First-principles data

## BeZnSi2P4 (space group I-4), electrons
HSE06+SOC results
Seebeck coefficient α for a doping density of 1e+18/cm³ at 300 K: -495 uV/K
Seebeck coefficient α for a doping density of 1e+19/cm³ at 300 K: -301 uV/K
Seebeck coefficient α for a doping density of 1e+20/cm³ at 300 K: -128 uV/K
Seebeck coefficient α for a doping density of 1e+21/cm³ at 300 K: -35 uV/K

## ussingite (Na2AlSi3O8(OH))
r²SCAN results
Na phonon band center: 172 cm-1
Al phonon band center: 491 cm-1
H phonon band center: 1507 cm-1
Si phonon band center: 599 cm-1
O phonon band center: 511 cm-1

## orthorhombic LaBO3, 600 K
r²SCAN results
cubic anharmonic force as a percentage of the harmonic force at classical thermal displacements: 19
percent 4-phonon contribution to τ⁻¹ of heat-carrying phonons: 13
100 × κ_C/(κ_P + κ_C): 19

## Sn2Se3S (space group Pm)
r2SCAN+rVV10 and r2SCAN results
peak electromechanical coupling k² of the shear thickness mode: 0.1 %
max. e31,f (clamped film): 0.10 C m⁻²
max. energy harvesting FoM: 0.06 GPa

## CsHoZnTe3 (space group Cmcm)
r2SCAN+rVV10 results
F_vib(50 K): 16 meV atom⁻¹
F_vib(100 K): 8 meV atom⁻¹
F_vib(200 K): -24 meV atom⁻¹
F_vib(298 K): -68 meV atom⁻¹
F_vib(600 K): -247 meV atom⁻¹
F_vib(1000 K): -544 meV atom⁻¹

## ordered ZnTe0.8Se0.2 (space group P3m1), hole carriers
r2SCAN+SOC results
remark: The undoped crystal's own electrons and holes change the coefficient by 10 μV/K or more up to 10¹⁸ per cm³ at 900 K, and the second set's often at heavier doping and lower temperature too. Those values hang on the gap, and on giving electrons and holes the same relaxation time. r2SCAN usually makes a gap too narrow. HSE06 gives these bands a gap of 1.22 eV
Seebeck coefficient α for a doping density of 1e+18/cm³ at 900 K: 470 uV/K
Seebeck coefficient α for a doping density of 1e+19/cm³ at 900 K: 333 uV/K
Seebeck coefficient α for a doping density of 1e+20/cm³ at 900 K: 179 uV/K
Seebeck coefficient α for a doping density of 1e+21/cm³ at 900 K: 78 uV/K

## ordered In0.5Al0.5Sb (space group P-4m2)
r2SCAN and r2SCAN+rVV10 results
remark: signs depend on the cell's orientation
ionic contribution to the electro-optic coefficient r51: -0.45 pm/V
ionic contribution to the electro-optic coefficient r13: -0.88 pm/V

## Sr2MgBiSb (space group Cmc2_1)
r2SCAN and r2SCAN+rVV10 results
highest infrared-active longitudinal optical mode frequency: 257 cm-1